First-principles data

According to r²SCAN, Ca2RhTiO6 (P21/c) (at 300 K) has a 50% thermal conductivity accumulation frequency of 84 cm^-1 and a 90% thermal conductivity accumulation frequency of 200 cm^-1.

At the r²SCAN level, LaYbO3 (lanthanum ytterbium oxide) (Pnma) (temperature: 300 K) shows a 50% thermal conductivity accumulation frequency of 44 cm^-1 and a 90% thermal conductivity accumulation frequency of 171 cm^-1.

According to r²SCAN, Ba3MgGe2 (Ibam) (temperature: 600 K) has a 50% thermal conductivity accumulation frequency of 26 cm^-1 and a 90% thermal conductivity accumulation frequency of 72 cm^-1.

At the r²SCAN level, PbTi2O6 (C2/m) (temperature: 300 K) shows a 50% thermal conductivity accumulation frequency of 61 cm^-1 and a 90% thermal conductivity accumulation frequency of 346 cm^-1.